First-principles data

Crystal  Symmetry  Theory  Remark  Energy of mixing from Sn4S5 and Sn4Se5 in the I4/m structure [meV/atom]
monoclinic Sn4Se4S  Cm  MS-B86bl  doubtful: it includes the strain energy of another functional's geometry  1.720